CaMg2Rh (Cmcm, #63), neutral Mg monovacancy, 32-atom supercell | DFT (r2SCAN) | density of states within about 0.4 eV of the Fermi energy 0.450 states/eV per atom
Cd2AlBiO6 (R3, #146), neutral Bi monovacancy, 40-atom supercell | PBEsol+D3(BJ) | total spin magnetic moment of the cell 5.001 Bohr magnetons | maximum site-projected spin moment 0.553 Bohr magnetons
YNiGe3(100) surface (Cmmm, #65), 4.0 Å thick | hybrid DFT (HSE06) (remark: doubtful) | density of states within about 0.2 eV of the Fermi energy 0.439 states/eV per atom
Rb2ZnGeSe4 (I-42m, #121), P replacing Se, 1 in every 16 substituted | DFT-LDA | calculated energy gap between occupied and unoccupied states 0.000 eV